Calculated properties

Ba₂NiReO₆ (111) (Fm-3m), terminated by half a layer of Ni, with BaO₃ beneath by r²SCAN => outer atoms move out from slab middle (Ni) -0.73 Å
Zr3C2S (P63/mmc), (0001) surface, ending in half a plane of S over Zr by r²SCAN => outer atoms move out from slab middle (S) -0.12 Å
LaSnO (101) (P4/nmm), Sn-terminated, with O beneath by r²SCAN => outer atoms move out from slab middle (Sn) -0.58 Å
ScNi2Si2 (I4/mmm), (101) surface, ending in half a plane of Sc over Ni by r²SCAN => outer atoms move out from slab middle (Sc) -0.39 Å
beta-tin tungstate (201), O-terminated, with O, Sn (out of SnO), O (out of SnO) and SnW beneath by r²SCAN => outer atoms move out from slab middle (O) -0.08 Å
SrNi₂P₂ (101) (I4/mmm), P-terminated, with Ni beneath by r²SCAN => outer atoms move out from slab middle (P) 0.00 Å
Cs2ZnBr4 (Pnma), (001) surface, ending in Cs over 2 Br by r2SCAN+rVV10 => outer atoms move out from slab middle (Cs) 0.03 Å
antimony selenide (201) (C2/m), Se-terminated, with Se, Sb, Sb and Se beneath by r2SCAN+rVV10 => outer atoms move out from slab middle (Se) 0.08 Å
potassium phosphide (10-11) (P6₃/mmc), K-terminated, with 2 K beneath by r2SCAN+rVV10 => outer atoms move out from slab middle (K) -0.18 Å
Ba₂PtZn₂ (001) (C2/m), Ba-terminated, with Zn beneath by r²SCAN => outer atoms move out from slab middle (Ba) 0.03 Å
Gd₃YO₆ (14-50) (R-3), terminated by O (out of GdO), with O, Gd (out of GdO) and Gd₄Y₂O₈ beneath by r²SCAN => outer atoms move out from slab middle (O) -0.06 Å
LiClO₄·3H₂O (11-20) (P6₃mc), terminated by half a layer of H, with half a layer of H and O beneath by r2SCAN+rVV10 => outer atoms move out from slab middle (H) -0.32 Å
Cr5Al8 (R3m), (11-20) surface, ending in Al over Cr2Al3 by r²SCAN => outer atoms move out from slab middle (Al) -0.07 Å
AgZnGaTe₃ (010) (Cm), AgZnGaTe₃-terminated, with AgZnGaTe₃ beneath by r2SCAN+rVV10 => outer atoms move out from slab middle (Ag) -0.59 Å, outer atoms move out from slab middle (Zn) -0.61 Å, outer atoms move out from slab middle (Ga) -0.59 Å
full-Heusler Co₂MnAl (110), Co₂MnAl-terminated, with Co₂MnAl beneath by r²SCAN => outer atoms move out from slab middle (Co) 0.07 Å, outer atoms move out from slab middle (Mn) -0.05 Å, outer atoms move out from slab middle (Al) -0.06 Å
BaZnCl₄ (001) (Pbcn), Cl-terminated, with Cl and BaZn beneath by r2SCAN+rVV10 => outer atoms move out from slab middle (Cl) 0.04 Å